Task: estimate the TASK result for Zn on Al's site near the interface of amorphous Al2O3 on amorphous InGa3Zn2O8 (0.2 Å into the amorphous InGa3Zn2O8 from interface 1, at a site bonded to 5 O) (remark: one site in one model; one charge is only metastable; the glass itself may hold the carrier; involves a charge at which the stack's own anions bond to each other; the same calculation in HSE06 missed its lab check).
Answer: Fermi level above the amorphous InGa3Zn2O8 VBM at which charge states +1 and 0 have equal formation energy -0.19 eV and Fermi level above the amorphous InGa3Zn2O8 VBM at which charge states +1 and -1 have equal formation energy -0.23 eV

Task: estimate the TASK result for near-interfacial O_i defect in an a-HfO2/a-InGa3Zn2O8 stack (1.0 Å into the amorphous InGa3Zn2O8 from interface 2, bonded to 1 Hf + 1 In + 2 O at charge +2, bonded to 2 Hf + 1 In at charge -2) (remark: one site in one model; one charge is only metastable; not converged with the cell's size; the same calculation in HSE06 missed its lab check).
Answer: Fermi level above the amorphous InGa3Zn2O8 VBM at which charge states +2 and +1 have equal formation energy -1.02 eV